{"formula": "tetragonal Be3ZnSe4 (201) surface", "sg": "P-4m2", "xc": "r2SCAN+rVV10", "specific surface energy [J m-2]": 0.80}
{"formula": "orthorhombic Mg11Tm3 (147) surface", "sg": "Immm", "xc": "r²SCAN", "specific surface energy [J m-2]": 0.92}
{"formula": "monoclinic CdNaBS3 (11-2) surface", "sg": "Cc", "xc": "r2SCAN+rVV10", "specific surface energy [J m-2]": 0.51}
{"formula": "Pt7Cu", "sg": "Fm-3m", "case": "(111) surface", "xc": "r²SCAN", "specific surface energy [J m-2]": 1.72}